Simulation summary

When orthorhombic Al5PAs3Sb(010) surface (Imm2, no. 44) (8.2 Å thick film) is calculated with GGA-PBE, the ionization potential is 4.97 eV.
When orthorhombic GaInN2(100) surface (Pmn21, no. 31) (10.2 Å thick film) is calculated with GGA-PBE, the ionization potential is 5.45 eV.
We ran r²SCAN on the (11-20) surface of Sn2GeSeTe2 (P3m1) (4.3 Å film) and found that its ionization potential is 4.92 eV.
When a nanosheet of orthorhombic Ti3ZrN4Cl4 (Cmm2, no. 35) (1-layer-thick film) is calculated with DFT-LDA (remark: doubtful), the ionization potential is 6.77 eV.
When trigonal AlBN2(11-20) surface (P3m1, no. 156) (7.1 Å thick film) is calculated with HSE, the ionization potential is 5.63 eV.
When rhombohedral Al4PAs2Sb(11-20) surface (R3m, no. 160) (8.1 Å thick film) is calculated with HSEsol, the ionization potential is 5.63 eV.
We ran rev-vdW-DF2 on a nanosheet of rhombohedral GeBiSbTe4 (R3m, no. 160) (2-layer) (remark: doubtful) and found that its ionization potential is 4.93 eV.
We ran HSE on rhombohedral Al5P2As3(11-20) surface (R3m, no. 160) (5.9 Å thick film) and found that its ionization potential is 5.88 eV.